Calculated properties

1. Cd5HgS5Se [P3m1]: DFT-LDA V/N 24.7 Å3/atom
2. chalcopyrite CdGeP2 [I-42d], -0.5% uniaxial strain along [001]: HSE06 hybrid DFT (remark: without LO-TO splitting) top zone-centre optical mode 394 cm⁻¹
3. Ti-Nb-Rh compound Ti$_2$NbRh$_3$ [P4/mmm]: HSEsol near-Fermi-level density of states (DOS, window half-width ≈ 0.2 eV) 0.691 states/eV per atom
4. MgHg3ZnS5 [R3m]: MACE-MPA-0 (machine-learned potential) second-order elastic constant C$_{44}$ 15.59 GPa, Voigt-Reuss-Hill Poisson ratio ν$_{VRH}$ 0.351, aggregate compressional wave velocity V$_P$ 3.650 km s⁻¹, transverse wave speed c$_T$ in a polycrystalline solid 1.751 km s⁻¹, θ$_D$^el 200.7 K
5. Sc$_3$Se$_2$P$_2$ [C2/m]: N12 formation enthalpy -1.24 eV per atom
6. yttrium aluminum carbide (Y$_2$AlC) [R$\bar{3}$m]: HSE06 hybrid DFT formation enthalpy -0.36 eV per atom
7. WMo$_2$SSe$_5$ [Cm]: BEEF-vdW formation enthalpy -0.64 eV per atom
8. FeRu3Ga12 [Amm2]: r2SCAN meta-GGA effective mass of electrons 0.83 m_0
9. In$_3$B$_3$AlAs$_7$ [R3m]: HSE06 hybrid DFT (remark: doubtful: the k-mesh, or the interpolation on it, may be too coarse) calculated bandgap 0.00 eV
10. ordered PbSe$_{0.5}$Te$_{0.5}$ [R$\bar{3}$m]: HSE06 hybrid DFT V/N 31.9 Å3/atom
11. Hf3S3SeTe2 [P31m]: r2SCAN+D3(BJ) calculated minimum direct band gap 1.234 eV
12. calcium gallium nitride (CaGaN) [P4/nmm]: optB88-vdW formation enthalpy -1.07 eV per atom
13. Ru-In compound RuIn$_3$ [P4$_2$/mnm]: HSE06 hybrid DFT calculated bandgap 0.58 eV
14. InGaAl2P4 [P-42m, No. 111]: r2SCAN meta-GGA calculated bandgap 1.88 eV
15. Ca$_4$As$_2$HBr [R$\bar{3}$m], lattice fixed to that of Sr$_4$As$_2$HBr: LDA (VWN) calculated minimum direct band gap 1.643 eV
16. niobium(V) oxide [C2/m], +3% strain along the [001] axis, no transverse cell relaxation: HSE06 hybrid DFT calculated bandgap 4.00 eV [measured: Nb2O5 (phase not stated): band gap 3.4 eV (n-type)]